Crystal	Space group	Case	Theory	Result
MoSSe	Cm	As_S (site 4 of 4), sublattice concentration 1/8	PBE+D3(BJ)	ΔE_sub 1.81 eV
HgZnSeTe	P3m1	(11-20)-oriented surface, 8.6 Å thick	PET-MAD-S 1.6 (machine-learned potential)	surface energy σ 0.24 J/m²